{"compound": "Mo4S2SeTe5", "space_group": "#156", "method": "rev-vdW-DF2", "compression modulus [GPa]": 45}
{"compound": "Ga3P2Sb", "space_group": "#156", "system": "same cell size and shape as In3P2Sb", "method": "PBEsol", "compression modulus [GPa]": 19}